Simulation summary

formula & space group & case & method & remark & result \\
\hline
Ca2RuZn3 & R-3m & - & TPSS & - & electronic DOS in a window of about ±0.2 eV centered on the Fermi energy 0.526 states/eV per atom \\
Ag2CdSnSe2Te2 & Fmm2 & - & HSE06 & - & theoretical band-gap energy 0.44 eV \\
thallium cobalt trichloride & P6_3/mmc & biaxial ε∥ = -1.6%, (10-10) plane & r²SCAN & - & mean atomic volume 24.1 Å^3/atom \\
PdAu & C2/m & - & PET-MAD-S 1.6 (machine-learned potential) & without LO-TO splitting & highest Γ-point phonon frequency 180 1/cm \\
GaAl3P3Sb & P3m1 & - & MACE-MPA-0 (machine-learned potential) & - & K0 77 GPa \\
Al7As2Sb5 & R3m & uniaxial strain ∥ [11-20]: -1% & GGA-PBEsol & - & E_strained − E_unstrained 0.714 meV atom⁻¹; tension-positive uniaxial stress -0.841 GPa \\
ordered Sn0.2Si0.8 & I-4m2 & - & GFN1-xTB (tight binding) & - & mean atomic volume 23.7 Å^3/atom \\
VWS4 & Amm2 & cell parameters taken from NbWS4 & BEEF-vdW & - & total magnetic moment per atom 0.16 Bohr magnetons per atom \\